Simulation summary

## WMoVSe₆ (Cm, no. 8)
DFT (LDA) results
remark: doubtful: it includes the strain energy of another functional's geometry
ΔEf: -0.63 eV per atom

## MgScCo₄B₄ (P4/mmm, no. 123), neutral vacancy on the Mg sublattice, 40-atom cell
DFT-r2SCAN results
average outward displacement of the defect's nearest neighbors: -0.022 Å
displacement d_max of the most displaced host atom: 0.047 Å

## TiBi₄ (P4/mcc, no. 124)
DFT-HSE06 results
calculated VBM–CBM gap: 0.00 eV

## Y10Ga3As3 (P-62m), Hf substituting for Y (8-fold site), 10% Hf
rev-vdW-DF2 results
density of states N(E) averaged over approximately EF ± 0.4 eV: 0.781 states/eV per atom

## Pt₂CuAl (I4/mmm, no. 139), (100) face, 9.9 Å film
DFT-PBEsol results
density of states N(E) averaged over approximately EF ± 0.2 eV: 0.372 states/eV per atom

## Cu2SiS3 (Cmc21), Cd substituting for Cu, 1 in 12
MS-PBEl results
net spin magnetization integrated over the cell: 0.996 Bohr magnetons
maximum local spin moment: 0.195 Bohr magnetons

## CdZn₂S₃ (Cm, no. 8)
DFT-HSE06 results
calculated maximum gap around the Fermi energy: 2.776 eV
calculated HOMO-LUMO gap: 2.776 eV

## ordered PbS₀.₅Se₀.₅ (I4₁/amd, no. 141), (110) face, 10.6 Å film
optB88-vdW results
remark: doubtful: it includes the strain energy of another functional's geometry
surface energy: 0.64 J m⁻²

## Hf₃S₃Se₂Te (Cm, no. 8), 2D form, 2 layers
HSE06+D3 results
average nearest-neighbour interatomic distance: 2.589 Å
thickness between the outermost atoms: 9.865 Å
average spacing between neighboring layers: 6.425 Å

## WPtAu (P4/nmm, no. 129), (100) face, 4.2 Å film
TM results
remark: doubtful: it includes the strain energy of another functional's geometry
surface energy: 2.67 J m⁻²

## Ru₃Pt₂Ni (Cm, no. 8), (010) face, 5.4 Å film
DFT-r2SCAN results
remark: doubtful
work function: 4.72 eV

## CsCuSe (Cmcm, no. 63), (100) face, 5.4 Å film
DFT (LDA) results
calculated direct band gap: 1.190 eV